Simulation summary

Q: What does HISS give for BaPtAu4 (space group Cmmm, orthorhombic) (at a pressure of 1 GPa)?
A: The minimum optical phonon frequency ω_min at the Γ point (imaginary modes negative) is 44.26 1/cm.

Q: What does r2SCAN meta-GGA give for chalcopyrite BeSiAs2 (space group I-42d)?
A: The minimum optical phonon frequency ω_min at the Γ point (imaginary modes negative) is 128.8 1/cm, the directionally averaged lattice thermal conductivity κL at room temperature is 121.0 W/mK, the κ_lat ⊥ c at room temperature is 118.8 W/mK, the c-axis phonon thermal conductivity κph at room temperature is 125.3 W/mK and the mean phonon thermal conductivity κph at room temperature, excluding phonon-isotope scattering is 122.2 W/mK.

Q: What does DFT-LDA give for SnN (space group P-62m, hexagonal)?
A: The minimum optical phonon frequency ω_min at the Γ point (imaginary modes negative) is 64.15 1/cm.

Q: What does MACE-MPA-0 (machine-learned potential) give for Ba4Zn3HgAs4 (space group P1) (on the lattice of Ca4Zn3HgAs4)?
A: The minimum optical phonon frequency ω_min at the Γ point (imaginary modes negative) is 41.89 1/cm.

Task: estimate the PET-OMAD-S (machine-learned potential) result for Al2InP3 (space group P6322) (-1.2% biaxial strain in the (10-10) plane).
Answer: minimum optical phonon frequency ω_min at the Γ point (imaginary modes negative) 58.94 1/cm

Q: What does GGA-PBEsol give for Mg4Rh3Ni (space group R-3m)?
A: The minimum optical phonon frequency ω_min at the Γ point (imaginary modes negative) is 101.1 1/cm, the 300 K lattice-scattering resistivity in the basal plane is 5.359 μΩ-cm, the c-axis electron-phonon resistivity at room temperature is 5.386 μΩ-cm, the λep is 0.157 and the electron mean free path λ (300 K) is 17.78 nm.

Task: estimate the GGA-PBEsol result for ordered K0.5Li0.5BeSb (space group P-3m1, trigonal).
Answer: minimum optical phonon frequency ω_min at the Γ point (imaginary modes negative) 46.50 1/cm, directionally averaged lattice thermal conductivity κL at room temperature 3.252 W/mK, κ_lat ⊥ c at room temperature 4.227 W/mK, c-axis phonon thermal conductivity κph at room temperature 1.302 W/mK and mean phonon thermal conductivity κph at room temperature, excluding phonon-isotope scattering 3.273 W/mK

Q: What does HISS give for ScRuGa5 (space group P4/mmm, tetragonal)?
A: The minimum optical phonon frequency ω_min at the Γ point (imaginary modes negative) is 93.51 1/cm.

Task: estimate the SOGGA result for NaTlO2 (space group R3m, rhombohedral).
Answer: minimum optical phonon frequency ω_min at the Γ point (imaginary modes negative) 101.3 1/cm

Q: What does MACE-MPA-0 (machine-learned potential) give for Ta2W3Ti4 (space group P-3m1, trigonal)?
A: The minimum optical phonon frequency ω_min at the Γ point (imaginary modes negative) is 61.13 1/cm.

Task: estimate the N12 result for LiCaIrH6 (space group F-43m, cubic).
Answer: minimum optical phonon frequency ω_min at the Γ point (imaginary modes negative) 173.2 1/cm, ε∞ (isotropic average) 4.219, n_avg (long-wavelength limit, mean over directions) 2.054 and extraordinary minus ordinary refractive index 0.000

Task: estimate the PET-MAD-S 1.6 (machine-learned potential) result for LiRhF4 (space group Cmmm, orthorhombic) (-1.2% [010] uniaxial strain).
Answer: minimum optical phonon frequency ω_min at the Γ point (imaginary modes negative) 38.04 1/cm

Q: What does MACE-MPA-0 (machine-learned potential) give for α-SnS (space group Pnma, orthorhombic) (+1.5% (001) biaxial strain)?
A: The minimum optical phonon frequency ω_min at the Γ point (imaginary modes negative) is 25.03 1/cm.

Q: What does MACE-MPA-0 (machine-learned potential) give for BaCa2Zn2 (space group Cmmm, orthorhombic) (remark: doubtful: it relaxed to a cell whose proportions differ from the given one's by over 8%)?
A: The minimum optical phonon frequency ω_min at the Γ point (imaginary modes negative) is 45.11 1/cm.

Task: estimate the AM05 result for BaCo2C2 (space group I4/mmm, tetragonal).
Answer: minimum optical phonon frequency ω_min at the Γ point (imaginary modes negative) 94.16 1/cm

Task: estimate the HSE06 hybrid DFT result for ordered Rb0.5K0.5O (space group C2/c, monoclinic) ([001] axis strained by +2.25%, remaining dimensions unchanged).
Answer: minimum optical phonon frequency ω_min at the Γ point (imaginary modes negative) 60.39 1/cm

Task: estimate the PET-OMAD-S (machine-learned potential) result for In2PBi (space group I-42d, tetragonal).
Answer: minimum optical phonon frequency ω_min at the Γ point (imaginary modes negative) 29.76 1/cm

Q: What does GGA-PBEsol give for SrSnP (space group P4/nmm, tetragonal)?
A: The minimum optical phonon frequency ω_min at the Γ point (imaginary modes negative) is 49.67 1/cm.

Q: What does GGA-PBEsol give for CdSiN2 (space group I-42d) (at 5 GPa)?
A: The minimum optical phonon frequency ω_min at the Γ point (imaginary modes negative) is 128.4 1/cm, the ε∞ (isotropic average) is 5.723, the n_avg (long-wavelength limit, mean over directions) is 2.392 and the extraordinary minus ordinary refractive index is -0.068.

Q: What does r2SCAN meta-GGA give for InGa2B2As5 (space group R3m) (at 6 GPa)?
A: The minimum optical phonon frequency ω_min at the Γ point (imaginary modes negative) is 31.09 1/cm.

Q: What does GFN1-xTB (tight binding) give for dhcp Pd (+1.6% [11-20] uniaxial strain)?
A: The minimum optical phonon frequency ω_min at the Γ point (imaginary modes negative) is 38.61 1/cm.

Task: estimate the PET-MAD-S 1.6 (machine-learned potential) result for MoP2 (space group Cmc21, orthorhombic) (+1% (100) biaxial strain).
Answer: minimum optical phonon frequency ω_min at the Γ point (imaginary modes negative) 195.6 1/cm

Task: estimate the PET-OMat-S (machine-learned potential) result for Nb2TiCN2 (space group I4/mmm, tetragonal).
Answer: minimum optical phonon frequency ω_min at the Γ point (imaginary modes negative) 135.1 1/cm

Q: What does PET-MAD-S 1.6 (machine-learned potential) give for famatinite-type Cu3AsSe4 ([110]–[001] shear strain: +3%)?
A: The minimum optical phonon frequency ω_min at the Γ point (imaginary modes negative) is 62.15 1/cm.